First-principles data

compound	symmetry	theory	result
C14 TaMn2	-	rev-vdW-DF2	spin moment per Ta atom 0.01 Bohr magnetons; spin moment per Mn atom 0.80 Bohr magnetons
TaFe2	P63/mmc	BEEF-vdW	spin moment per Ta atom 0.13 Bohr magnetons; spin moment per Fe atom 1.84 Bohr magnetons
C15 TaV2	Fd-3m	r²SCAN+rVV10	spin moment per Ta atom 0.00 Bohr magnetons; spin moment per V atom 0.00 Bohr magnetons
TaCl3	C2/m	r²SCAN0	spin moment per Ta atom 0.00 Bohr magnetons